Computed values

MACE-MPA-0 (machine-learned potential) run on MoCo7 [P-6m2] finished: compression modulus = 208 GPa
MACE-MPA-0 (machine-learned potential) run on ZnRu3 [Imm2, no. 44] finished: compression modulus = 210 GPa
PET-OMAD-S (machine-learned potential) run on Cd3Hg4Se2Te5 [R3m, no. 160] finished: compression modulus = 42 GPa
HSEsol run on MoNbC2 [P-6m2, no. 187] finished: compression modulus = 352 GPa